Crystal & Space group & Case & Theory & Phonon thermal conductivity in the a direction inside one 100 nm grain [W m-1 K-1] & Lattice thermal conductivity κL of an individual 100 nm crystallite along the b axis [W m-1 K-1] & Intragranular κ_lat along the c axis (grain size 100 nm) [W m-1 K-1] \\
\hline
MgMnTeO₆ & P312, #149 & at a temperature of 300 K & r2SCAN+U & 10 & 10 & 4.5 \\
tantala (Ta₂O₅) & Cmcm, #63 & at a temperature of 300 K & r2SCAN meta-GGA & 8.7 & 2.8 & 3.0 \\
AuIrS₂ & R3̄m, #166 & at a temperature of 300 K & r2SCAN meta-GGA & 16 & 16 & 14 \\
Ca₂PtRhO₆ & C2/m, #12 & at a temperature of 600 K & r2SCAN meta-GGA & 3.4 & 13 & 5.1 \\
TaO₂I & Cmcm, #63 & at a temperature of 600 K & r2SCAN+rVV10 & 8.3 & 0.43 & 5.4 \\
Ni₂ScSbO₆ & R3, #146 & at a temperature of 300 K & r2SCAN+U & 7.1 & 7.1 & 7.4 \\
AlCr₃VS₈ & R3m, #160 & at a temperature of 300 K & r2SCAN meta-GGA & 4.3 & 4.3 & 4.1 \\
MgHgTe₂ & Pmn2₁, #31 & at a temperature of 300 K & r2SCAN+rVV10 & 0.83 & 0.40 & 0.48 \\
CaFe2O4-type magnesium aluminate & - & at a temperature of 300 K & r2SCAN meta-GGA & 4.5 & 14 & 5.1 \\
manganese gallate (MnGa₂O₄) & I4̄, #82 & at a temperature of 600 K & r2SCAN+U & 4.2 & 4.2 & 5.6 \\
bismuth selenoiodide (BiSeI) & Pnma, #62 & at a temperature of 300 K & r2SCAN+rVV10 & 0.30 & 1.8 & 0.37 \\
Ba4Mn3O10 & Cmce & at 300 K & r2SCAN+U & 2.9 & 1.6 & 2.4 \\